ωB97M-V without VV10//ωB97X-D3(BJ) gives gaseous NbMe (name: methylniobium) (remark: not checked against measurements) a mean static electronic polarizability of 14.9 Å³.

ωB97M-V without VV10//ωB97X-D3(BJ) predicts that gaseous Mo(NtBu)(OH) (name: (tert-butylimido)(hydroxo)molybdenum) (remark: not checked against measurements) has a mean static electronic polarizability of 17.0 Å³.

ωB97M-V without VV10//ωB97X-D3(BJ) gives gaseous PO2 (name: phosphorus dioxide) (remark: not checked against measurements) a mean static electronic polarizability of 4.28 Å³.

ωB97M-V without VV10//ωB97X-D3(BJ) gives gaseous SeI3 (name: selenium triiodide) (remark: not checked against measurements) a mean static electronic polarizability of 24.2 Å³.

ωB97M-V without VV10//ωB97X-D3(BJ) predicts that gaseous CFI2 (name: fluorodiiodomethyl radical) (remark: not checked against measurements) has a mean static electronic polarizability of 12.6 Å³.

ωB97M-V without VV10//ωB97X-D3(BJ) predicts that gaseous H2S2 (name: disulfane) (remark: not checked against measurements) has a mean static electronic polarizability of 6.62 Å³.

ωB97M-V without VV10//ωB97X-D3(BJ) predicts that gaseous AsClBr (name: bromochloroarsenic) (remark: not checked against measurements) has a mean static electronic polarizability of 10.1 Å³.

ωB97M-V without VV10//ωB97X-D3(BJ) gives gaseous ReO2F2 (name: difluorodioxorhenium) (remark: not checked against measurements) a mean static electronic polarizability of 6.39 Å³.

ωB97M-V without VV10//ωB97X-D3(BJ) gives gaseous Nb(NMe2)4 (name: tetrakis(dimethylamido)niobium) (remark: not checked against measurements) a mean static electronic polarizability of 28.2 Å³.

ωB97M-V without VV10//ωB97X-D3(BJ) predicts that gaseous ReO2(OMe) (name: methoxodioxorhenium) (remark: not checked against measurements) has a mean static electronic polarizability of 9.30 Å³.

ωB97M-V without VV10//ωB97X-D3(BJ) gives gaseous Pd(allyl)H (name: (allyl)hydridopalladium) (remark: not checked against measurements) a mean static electronic polarizability of 11.0 Å³.

ωB97M-V without VV10//ωB97X-D3(BJ) gives gaseous RuMe3 (name: trimethylruthenium) (remark: not checked against measurements) a mean static electronic polarizability of 12.8 Å³.

ωB97M-V without VV10//ωB97X-D3(BJ) predicts that gaseous COF2 (name: carbonyl fluoride) (remark: not checked against measurements) has a mean static electronic polarizability of 2.78 Å³.

ωB97M-V without VV10//ωB97X-D3(BJ) predicts that gaseous SnEt2 (name: diethyltin) (remark: not checked against measurements) has a mean static electronic polarizability of 15.1 Å³.

ωB97M-V without VV10//ωB97X-D3(BJ) gives gaseous TaCl5(OH2) (name: aquapentachlorotantalum) (remark: not checked against measurements) a mean static electronic polarizability of 18.7 Å³.

ωB97M-V without VV10//ωB97X-D3(BJ) gives gaseous GaMe2(acac) (name: (acetylacetonato)dimethylgallium) (remark: not checked against measurements) a mean static electronic polarizability of 18.4 Å³.

ωB97M-V without VV10//ωB97X-D3(BJ) gives gaseous Ti(GeH3)Cl3 (name: trichloro(germyl)titanium) (remark: not checked against measurements) a mean static electronic polarizability of 17.3 Å³.

ωB97M-V without VV10//ωB97X-D3(BJ) predicts that gaseous SiCl2(NCMe) (name: (acetonitrile)dichlorosilicon) (remark: not checked against measurements) has a mean static electronic polarizability of 14.0 Å³.

ωB97M-V without VV10//ωB97X-D3(BJ) gives gaseous GeH2(NH2)2 (name: diaminogermane) (remark: not checked against measurements) a mean static electronic polarizability of 7.60 Å³.

ωB97M-V without VV10//ωB97X-D3(BJ) gives gaseous SbCl2I (name: dichloroiodoantimony) (remark: not checked against measurements) a mean static electronic polarizability of 15.7 Å³.

ωB97M-V without VV10//ωB97X-D3(BJ) gives gaseous MgCl(OtBu) (name: (tert-butoxo)chloromagnesium) (remark: not checked against measurements) a mean static electronic polarizability of 13.4 Å³.

ωB97M-V without VV10//ωB97X-D3(BJ) predicts that gaseous MoOCl(NEtMe) (name: chloro(ethylmethylamido)oxomolybdenum) (remark: not checked against measurements; a ground state's spin is unsure) has a mean static electronic polarizability of 15.8 Å³.

ωB97M-V without VV10//ωB97X-D3(BJ) gives gaseous Cr(CO)3 (name: tricarbonylchromium) (remark: not checked against measurements; a ground state's spin is unsure) a mean static electronic polarizability of 15.1 Å³.

ωB97M-V without VV10//ωB97X-D3(BJ) gives gaseous GeCl3(Me-amd) (name: trichloro(N,N'-dimethylacetamidinato)germane) (remark: not checked against measurements) a mean static electronic polarizability of 20.3 Å³.